Relaxed structures from a DFT study of Rh(acac)(CO)2 adsorbed on Rh(100)

They can include metastable forms and reference structures, such as a clean host or a free molecule. Learned potentials proposed many of the starting structures, and made any amorphous part.

A slab (C7H7O4Rh126), relaxed in rev-vdW-DF2 with the first 75 atoms held:
144
Lattice="13.4753 0 0 0 13.4753 0 0 0 25" pbc="T T F"
Rh 0 0 6
Rh 2.695 0 6
Rh 5.39 0 6
Rh 8.085 0 6
Rh 10.78 0 6
Rh 0 2.695 6
Rh 2.695 2.695 6
Rh 5.39 2.695 6
Rh 8.085 2.695 6
Rh 10.78 2.695 6
Rh 0 5.39 6
Rh 2.695 5.39 6
Rh 5.39 5.39 6
Rh 8.085 5.39 6
Rh 10.78 5.39 6
Rh 0 8.085 6
Rh 2.695 8.085 6
Rh 5.39 8.085 6
Rh 8.085 8.085 6
Rh 10.78 8.085 6
Rh 0 10.78 6
Rh 2.695 10.78 6
Rh 5.39 10.78 6
Rh 8.085 10.78 6
Rh 10.78 10.78 6
Rh 1.348 1.348 7.906
Rh 4.043 1.348 7.906
Rh 6.738 1.348 7.906
Rh 9.433 1.348 7.906
Rh 12.128 1.348 7.906
Rh 1.348 4.043 7.906
Rh 4.043 4.043 7.906
Rh 6.738 4.043 7.906
Rh 9.433 4.043 7.906
Rh 12.128 4.043 7.906
Rh 1.348 6.738 7.906
Rh 4.043 6.738 7.906
Rh 6.738 6.738 7.906
Rh 9.433 6.738 7.906
Rh 12.128 6.738 7.906
Rh 1.348 9.433 7.906
Rh 4.043 9.433 7.906
Rh 6.738 9.433 7.906
Rh 9.433 9.433 7.906
Rh 12.128 9.433 7.906
Rh 1.348 12.128 7.906
Rh 4.043 12.128 7.906
Rh 6.738 12.128 7.906
Rh 9.433 12.128 7.906
Rh 12.128 12.128 7.906
Rh 0 0 9.811
Rh 2.695 0 9.811
Rh 5.39 0 9.811
Rh 8.085 0 9.811
Rh 10.78 0 9.811
Rh 0 2.695 9.811
Rh 2.695 2.695 9.811
Rh 5.39 2.695 9.811
Rh 8.085 2.695 9.811
Rh 10.78 2.695 9.811
Rh 0 5.39 9.811
Rh 2.695 5.39 9.811
Rh 5.39 5.39 9.811
Rh 8.085 5.39 9.811
Rh 10.78 5.39 9.811
Rh 0 8.085 9.811
Rh 2.695 8.085 9.811
Rh 5.39 8.085 9.811
Rh 8.085 8.085 9.811
Rh 10.78 8.085 9.811
Rh 0 10.78 9.811
Rh 2.695 10.78 9.811
Rh 5.39 10.78 9.811
Rh 8.085 10.78 9.811
Rh 10.78 10.78 9.811
Rh 4.045 1.348 11.727
Rh 9.432 1.348 11.729
Rh 12.124 1.342 11.726
Rh 6.751 1.361 11.748
Rh 1.351 4.043 11.736
Rh 4.047 4.043 11.722
Rh 6.743 4.043 11.738
Rh 9.418 4.043 11.716
Rh 4.044 6.737 11.727
Rh 6.751 6.724 11.748
Rh 9.431 6.738 11.729
Rh 12.124 6.743 11.726
Rh 1.352 9.429 11.727
Rh 4.043 9.433 11.728
Rh 6.734 9.429 11.726
Rh 9.428 9.437 11.715
Rh 12.135 9.438 11.715
Rh 1.352 12.131 11.727
Rh 4.043 12.128 11.728
Rh 6.734 12.131 11.726
Rh 9.428 12.123 11.715
Rh 12.135 12.123 11.715
Rh 1.329 1.367 11.757
Rh 12.125 4.043 11.767
Rh 1.329 6.719 11.757
Rh 10.784 8.131 13.533
Rh 10.778 10.78 13.548
Rh 10.784 13.43 13.533
Rh 5.391 0.005 13.555
Rh 10.764 2.624 13.562
Rh 2.725 2.697 13.557
Rh 5.385 2.697 13.555
Rh 2.725 5.389 13.557
Rh 5.385 5.389 13.555
Rh 10.764 5.461 13.562
Rh 0.003 8.114 13.553
Rh 2.702 8.087 13.554
Rh 5.391 8.08 13.555
Rh 8.087 8.109 13.552
Rh -0.001 10.78 13.554
Rh 2.694 10.78 13.555
Rh 5.394 10.78 13.554
Rh 8.085 10.78 13.555
Rh 0.003 13.446 13.553
Rh 2.702 13.473 13.554
Rh 8.087 13.452 13.552
Rh 0.055 2.638 13.713
Rh 8.094 2.672 13.675
Rh 0.054 5.448 13.713
Rh 8.094 5.413 13.676
Rh 11.975 4.042 15.496
O 10.305 2.595 15.581
C 8.31 4.041 15.649
O 10.304 5.488 15.581
C 13.387 2.594 15.652
C 8.955 2.736 15.679
C 8.954 5.346 15.68
C 13.386 5.491 15.652
H 8.629 0.654 16.134
H 7.303 4.041 16.072
H 8.629 7.427 16.139
C 8.327 1.645 16.517
H 7.231 1.711 16.519
H 7.229 6.372 16.515
C 8.325 6.436 16.517
O 0.277 2.076 16.646
O 0.276 6.01 16.646
H 8.697 1.729 17.555
H 8.69 6.349 17.557

A slab (C7H7O4Rh126), relaxed in rev-vdW-DF2 with the first 75 atoms held:
144
Lattice="13.4753 0 0 0 13.4753 0 0 0 25" pbc="T T F"
Rh 0 0 6
Rh 2.695 0 6
Rh 5.39 0 6
Rh 8.085 0 6
Rh 10.78 0 6
Rh 0 2.695 6
Rh 2.695 2.695 6
Rh 5.39 2.695 6
Rh 8.085 2.695 6
Rh 10.78 2.695 6
Rh 0 5.39 6
Rh 2.695 5.39 6
Rh 5.39 5.39 6
Rh 8.085 5.39 6
Rh 10.78 5.39 6
Rh 0 8.085 6
Rh 2.695 8.085 6
Rh 5.39 8.085 6
Rh 8.085 8.085 6
Rh 10.78 8.085 6
Rh 0 10.78 6
Rh 2.695 10.78 6
Rh 5.39 10.78 6
Rh 8.085 10.78 6
Rh 10.78 10.78 6
Rh 1.348 1.348 7.906
Rh 4.043 1.348 7.906
Rh 6.738 1.348 7.906
Rh 9.433 1.348 7.906
Rh 12.128 1.348 7.906
Rh 1.348 4.043 7.906
Rh 4.043 4.043 7.906
Rh 6.738 4.043 7.906
Rh 9.433 4.043 7.906
Rh 12.128 4.043 7.906
Rh 1.348 6.738 7.906
Rh 4.043 6.738 7.906
Rh 6.738 6.738 7.906
Rh 9.433 6.738 7.906
Rh 12.128 6.738 7.906
Rh 1.348 9.433 7.906
Rh 4.043 9.433 7.906
Rh 6.738 9.433 7.906
Rh 9.433 9.433 7.906
Rh 12.128 9.433 7.906
Rh 1.348 12.128 7.906
Rh 4.043 12.128 7.906
Rh 6.738 12.128 7.906
Rh 9.433 12.128 7.906
Rh 12.128 12.128 7.906
Rh 0 0 9.811
Rh 2.695 0 9.811
Rh 5.39 0 9.811
Rh 8.085 0 9.811
Rh 10.78 0 9.811
Rh 0 2.695 9.811
Rh 2.695 2.695 9.811
Rh 5.39 2.695 9.811
Rh 8.085 2.695 9.811
Rh 10.78 2.695 9.811
Rh 0 5.39 9.811
Rh 2.695 5.39 9.811
Rh 5.39 5.39 9.811
Rh 8.085 5.39 9.811
Rh 10.78 5.39 9.811
Rh 0 8.085 9.811
Rh 2.695 8.085 9.811
Rh 5.39 8.085 9.811
Rh 8.085 8.085 9.811
Rh 10.78 8.085 9.811
Rh 0 10.78 9.811
Rh 2.695 10.78 9.811
Rh 5.39 10.78 9.811
Rh 8.085 10.78 9.811
Rh 10.78 10.78 9.811
Rh 4.042 1.349 11.729
Rh 6.738 1.347 11.729
Rh 9.434 1.343 11.731
Rh 12.127 1.343 11.729
Rh 1.346 1.351 11.729
Rh 4.037 4.04 11.728
Rh 6.741 4.039 11.729
Rh 12.128 4.039 11.74
Rh 1.351 6.747 11.737
Rh 4.045 6.733 11.721
Rh 6.732 6.732 11.718
Rh 9.421 6.734 11.711
Rh 12.144 6.726 11.745
Rh 1.353 9.435 11.726
Rh 4.051 9.437 11.719
Rh 6.739 9.437 11.721
Rh 9.437 9.435 11.736
Rh 12.122 9.436 11.711
Rh 1.345 12.125 11.74
Rh 4.042 12.131 11.727
Rh 6.743 12.13 11.728
Rh 12.126 12.122 11.742
Rh 1.327 4.067 11.761
Rh 9.45 4.056 11.756
Rh 9.443 12.113 11.752
Rh 2.737 8.091 13.541
Rh 8.062 8.087 13.539
Rh 10.738 8.081 13.496
Rh 0.001 0.004 13.559
Rh 2.689 -0.001 13.555
Rh 8.087 -0.001 13.558
Rh 2.696 2.691 13.556
Rh 5.389 2.697 13.556
Rh 8.082 2.689 13.556
Rh 10.78 2.668 13.56
Rh 13.473 2.673 13.56
Rh 2.721 5.39 13.557
Rh 5.388 5.391 13.556
Rh 8.059 5.394 13.552
Rh 0.059 8.114 13.57
Rh 5.397 8.086 13.552
Rh 2.712 10.781 13.553
Rh 5.393 10.78 13.556
Rh 8.071 10.779 13.559
Rh 13.457 10.757 13.621
Rh 5.39 13.473 13.556
Rh 10.784 13.47 13.561
Rh 10.718 5.345 13.706
Rh 0.039 5.356 13.735
Rh 10.782 10.743 13.665
Rh 12.015 6.944 15.507
C 0.156 5.597 15.62
O 13.364 8.649 15.563
C 13.059 9.985 15.619
C 10.695 5.423 15.667
C 11.631 10.396 15.694
H 11.527 11.433 16.038
C 10.591 9.543 16.235
O 10.629 8.272 16.349
H 1.587 10.495 16.266
H 8.466 9.67 16.494
C 0.545 10.732 16.528
H 0.397 11.819 16.467
O 10.2 4.931 16.615
H 9.303 11.258 16.593
O 0.632 5.389 16.676
C 9.372 10.191 16.839
H 0.371 10.408 17.572
H 9.423 10.069 17.934

A slab (C7H7O4Rh126), relaxed in rev-vdW-DF2 with the first 75 atoms held:
144
Lattice="13.4753 0 0 0 13.4753 0 0 0 25" pbc="T T F"
Rh 0 0 6
Rh 2.695 0 6
Rh 5.39 0 6
Rh 8.085 0 6
Rh 10.78 0 6
Rh 0 2.695 6
Rh 2.695 2.695 6
Rh 5.39 2.695 6
Rh 8.085 2.695 6
Rh 10.78 2.695 6
Rh 0 5.39 6
Rh 2.695 5.39 6
Rh 5.39 5.39 6
Rh 8.085 5.39 6
Rh 10.78 5.39 6
Rh 0 8.085 6
Rh 2.695 8.085 6
Rh 5.39 8.085 6
Rh 8.085 8.085 6
Rh 10.78 8.085 6
Rh 0 10.78 6
Rh 2.695 10.78 6
Rh 5.39 10.78 6
Rh 8.085 10.78 6
Rh 10.78 10.78 6
Rh 1.348 1.348 7.906
Rh 4.043 1.348 7.906
Rh 6.738 1.348 7.906
Rh 9.433 1.348 7.906
Rh 12.128 1.348 7.906
Rh 1.348 4.043 7.906
Rh 4.043 4.043 7.906
Rh 6.738 4.043 7.906
Rh 9.433 4.043 7.906
Rh 12.128 4.043 7.906
Rh 1.348 6.738 7.906
Rh 4.043 6.738 7.906
Rh 6.738 6.738 7.906
Rh 9.433 6.738 7.906
Rh 12.128 6.738 7.906
Rh 1.348 9.433 7.906
Rh 4.043 9.433 7.906
Rh 6.738 9.433 7.906
Rh 9.433 9.433 7.906
Rh 12.128 9.433 7.906
Rh 1.348 12.128 7.906
Rh 4.043 12.128 7.906
Rh 6.738 12.128 7.906
Rh 9.433 12.128 7.906
Rh 12.128 12.128 7.906
Rh 0 0 9.811
Rh 2.695 0 9.811
Rh 5.39 0 9.811
Rh 8.085 0 9.811
Rh 10.78 0 9.811
Rh 0 2.695 9.811
Rh 2.695 2.695 9.811
Rh 5.39 2.695 9.811
Rh 8.085 2.695 9.811
Rh 10.78 2.695 9.811
Rh 0 5.39 9.811
Rh 2.695 5.39 9.811
Rh 5.39 5.39 9.811
Rh 8.085 5.39 9.811
Rh 10.78 5.39 9.811
Rh 0 8.085 9.811
Rh 2.695 8.085 9.811
Rh 5.39 8.085 9.811
Rh 8.085 8.085 9.811
Rh 10.78 8.085 9.811
Rh 0 10.78 9.811
Rh 2.695 10.78 9.811
Rh 5.39 10.78 9.811
Rh 8.085 10.78 9.811
Rh 10.78 10.78 9.811
Rh 1.348 1.349 11.727
Rh 4.04 1.346 11.729
Rh 12.131 1.345 11.726
Rh 6.731 1.351 11.72
Rh 9.435 1.353 11.718
Rh 1.347 4.043 11.729
Rh 4.038 4.046 11.725
Rh 6.732 4.041 11.716
Rh 9.436 4.039 11.718
Rh 12.131 4.046 11.728
Rh 1.347 6.736 11.726
Rh 4.053 6.748 11.741
Rh 6.734 6.746 11.732
Rh 9.439 6.734 11.722
Rh 12.117 6.752 11.749
Rh 1.347 9.434 11.721
Rh 4.045 9.425 11.733
Rh 9.44 9.441 11.728
Rh 12.126 9.431 11.737
Rh 1.346 12.129 11.727
Rh 4.055 12.115 11.748
Rh 6.749 12.123 11.739
Rh 9.442 12.134 11.72
Rh 12.117 12.115 11.746
Rh 6.749 9.439 11.772
Rh 8.085 0.034 13.535
Rh 8.078 5.352 13.535
Rh 2.687 0.002 13.554
Rh 5.388 0.029 13.553
Rh 10.781 0.025 13.551
Rh 2.696 2.696 13.556
Rh 5.392 2.707 13.553
Rh 8.086 2.696 13.55
Rh 10.78 2.696 13.555
Rh 13.472 2.695 13.555
Rh 0 5.394 13.556
Rh 2.692 5.39 13.558
Rh 5.381 5.381 13.556
Rh 10.778 5.368 13.552
Rh 8.09 8.013 13.565
Rh 0.016 8.086 13.553
Rh 2.684 8.081 13.558
Rh 5.364 8.063 13.608
Rh 0.006 10.779 13.553
Rh 2.667 10.776 13.554
Rh 8.09 10.839 13.615
Rh 0 13.471 13.554
Rh 10.776 8.066 13.665
Rh 5.327 10.829 13.688
Rh 10.772 10.812 13.664
Rh 6.783 9.42 15.525
O 8.576 8.038 15.552
C 10.59 9.463 15.621
O 8.609 10.903 15.597
C 5.475 10.966 15.631
C 9.924 8.166 15.661
C 9.952 10.774 15.675
H 11.6 9.447 16.038
H 10.308 12.85 16.129
H 10.219 6.087 16.151
C 10.533 7.079 16.519
H 11.63 7.129 16.525
O 5.101 11.61 16.545
H 11.694 11.776 16.508
C 10.599 11.855 16.51
C 5.735 8.429 16.692
O 5.024 7.81 17.358
H 10.231 11.776 17.549
H 10.161 7.185 17.555

A slab (C7H7O4Rh126), relaxed in rev-vdW-DF2 with the first 75 atoms held:
144
Lattice="13.4753 0 0 0 13.4753 0 0 0 25" pbc="T T F"
Rh 0 0 6
Rh 2.695 0 6
Rh 5.39 0 6
Rh 8.085 0 6
Rh 10.78 0 6
Rh 0 2.695 6
Rh 2.695 2.695 6
Rh 5.39 2.695 6
Rh 8.085 2.695 6
Rh 10.78 2.695 6
Rh 0 5.39 6
Rh 2.695 5.39 6
Rh 5.39 5.39 6
Rh 8.085 5.39 6
Rh 10.78 5.39 6
Rh 0 8.085 6
Rh 2.695 8.085 6
Rh 5.39 8.085 6
Rh 8.085 8.085 6
Rh 10.78 8.085 6
Rh 0 10.78 6
Rh 2.695 10.78 6
Rh 5.39 10.78 6
Rh 8.085 10.78 6
Rh 10.78 10.78 6
Rh 1.348 1.348 7.906
Rh 4.043 1.348 7.906
Rh 6.738 1.348 7.906
Rh 9.433 1.348 7.906
Rh 12.128 1.348 7.906
Rh 1.348 4.043 7.906
Rh 4.043 4.043 7.906
Rh 6.738 4.043 7.906
Rh 9.433 4.043 7.906
Rh 12.128 4.043 7.906
Rh 1.348 6.738 7.906
Rh 4.043 6.738 7.906
Rh 6.738 6.738 7.906
Rh 9.433 6.738 7.906
Rh 12.128 6.738 7.906
Rh 1.348 9.433 7.906
Rh 4.043 9.433 7.906
Rh 6.738 9.433 7.906
Rh 9.433 9.433 7.906
Rh 12.128 9.433 7.906
Rh 1.348 12.128 7.906
Rh 4.043 12.128 7.906
Rh 6.738 12.128 7.906
Rh 9.433 12.128 7.906
Rh 12.128 12.128 7.906
Rh 0 0 9.811
Rh 2.695 0 9.811
Rh 5.39 0 9.811
Rh 8.085 0 9.811
Rh 10.78 0 9.811
Rh 0 2.695 9.811
Rh 2.695 2.695 9.811
Rh 5.39 2.695 9.811
Rh 8.085 2.695 9.811
Rh 10.78 2.695 9.811
Rh 0 5.39 9.811
Rh 2.695 5.39 9.811
Rh 5.39 5.39 9.811
Rh 8.085 5.39 9.811
Rh 10.78 5.39 9.811
Rh 0 8.085 9.811
Rh 2.695 8.085 9.811
Rh 5.39 8.085 9.811
Rh 8.085 8.085 9.811
Rh 10.78 8.085 9.811
Rh 0 10.78 9.811
Rh 2.695 10.78 9.811
Rh 5.39 10.78 9.811
Rh 8.085 10.78 9.811
Rh 10.78 10.78 9.811
Rh 4.037 1.345 11.728
Rh 6.741 1.344 11.729
Rh 12.128 1.344 11.74
Rh 4.044 4.038 11.721
Rh 6.732 4.037 11.718
Rh 9.421 4.038 11.712
Rh 12.144 4.03 11.745
Rh 1.351 4.052 11.737
Rh 1.353 6.74 11.727
Rh 4.051 6.741 11.719
Rh 6.74 6.742 11.721
Rh 9.437 6.74 11.736
Rh 12.123 6.741 11.711
Rh 1.345 9.43 11.74
Rh 4.042 9.436 11.727
Rh 6.743 9.435 11.728
Rh 12.126 9.427 11.742
Rh 1.346 12.131 11.729
Rh 4.042 12.129 11.729
Rh 6.738 12.128 11.729
Rh 9.434 12.123 11.731
Rh 12.127 12.123 11.729
Rh 1.327 1.372 11.761
Rh 9.45 1.361 11.756
Rh 9.443 9.418 11.752
Rh 2.737 5.396 13.541
Rh 8.061 5.391 13.539
Rh 10.739 5.386 13.496
Rh 5.389 0.002 13.556
Rh 2.721 2.695 13.557
Rh 5.388 2.696 13.556
Rh 8.058 2.699 13.552
Rh 0.059 5.419 13.571
Rh 5.397 5.391 13.552
Rh 2.713 8.086 13.553
Rh 5.393 8.085 13.555
Rh 8.071 8.084 13.559
Rh 13.457 8.062 13.622
Rh 0.001 10.784 13.559
Rh 2.689 10.779 13.555
Rh 5.39 10.778 13.556
Rh 8.087 10.779 13.558
Rh 10.784 10.775 13.56
Rh 10.779 13.448 13.56
Rh 2.696 13.471 13.556
Rh 8.082 13.469 13.556
Rh 13.473 13.453 13.56
Rh 10.717 2.65 13.706
Rh 0.038 2.66 13.735
Rh 10.783 8.048 13.664
Rh 12.016 4.25 15.507
C 0.16 2.908 15.619
O 13.367 5.952 15.564
C 13.061 7.289 15.62
C 10.693 2.73 15.666
C 11.634 7.7 15.693
H 11.53 8.738 16.036
C 10.591 6.849 16.23
O 10.63 5.577 16.348
H 1.588 7.796 16.269
H 8.464 6.987 16.456
C 0.546 8.035 16.529
H 0.4 9.122 16.467
O 10.196 2.241 16.616
H 9.31 8.567 16.603
O 0.641 2.705 16.674
C 9.368 7.495 16.828
H 0.372 7.713 17.573
H 9.398 7.349 17.92
